Within PBEsol on HSE06 geometries, the Al_Si-V_Si associate in Si (charge -2, spin 1/2, about C2h symmetry, nucleus: Si with 4 Si at 2.35 to 2.36 Å, 3.98 Å from the atom with the most spin, mean of 4 alike) (remark: the isotropic part lacks core polarization) is found to have a ²⁹Si a_iso of -4.12 MHz and a b(²⁹Si) (A∥ = a + 2b) of -2.15 MHz.
The Mg_Si-O_N associate in beta-Si3N4 (charge 0, spin 1/2, on the N site with 3 Si at a mean 1.74 Å, about C1 symmetry, nucleus: Si with 4 N at 1.72 to 1.74 Å, 1.74 Å from the atom with the most spin, the higher in isotropic coupling's size of 2 such) was studied in PBEsol on HSE06 geometries (remark: the isotropic part lacks core polarization), where its ²⁹Si a_iso equals 20.0 MHz and its b(²⁹Si) (A∥ = a + 2b) equals 0.33 MHz.
Within HSE06, the O_C-O_C associate in 4H-SiC [#186] (4H polytype, charge -1, spin 1/2, on the hexagonal site of C and the hexagonal site of C, about C1 symmetry, nucleus: Si with 3 C at 1.94 to 1.98 Å and 1 Si at 2.35 Å, 2.9 Å from the atom with the most spin) (remark: the isotropic part lacks core polarization) is found to have a ²⁹Si a_iso of -6.55 MHz and a b(²⁹Si) (A∥ = a + 2b) of -7.87 MHz.
The F_O-P_Si associate in α-quartz SiO2 [#154] (charge -1, spin 1/2, about C1 symmetry, nucleus: Si with 4 O at 1.59 to 1.63 Å, 4.38 Å from the atom with the most spin) was studied in DD-PBE0 on HSE06 geometries (remark: this charge is never the stable one; the isotropic part lacks core polarization), where its ²⁹Si a_iso equals -32.5 MHz and its b(²⁹Si) (A∥ = a + 2b) equals -1.54 MHz.